DFT results

Cs$_{3}$Rb$_{5}$Te$_{4}$ (space group Pm) by HSE06 => calculated energy gap 2.44 eV